Calculated properties

- VCr2N3 (space group P-6m2, no. 187): PBEsol energy of formation -0.90 eV per atom
- Ta2NbCN2 (space group Cm), Cm order with 44% unlike pairs: PET-OMat-S (machine-learned potential) volume 11.8 Å³ per atom
- Cs2VP2 (space group Ibam, no. 72): PBE net moment 0.20 μB per atom
- NbWS2Se2, sheet: LDA density of states within about 0.2 eV of the Fermi level 0.610 states/eV per atom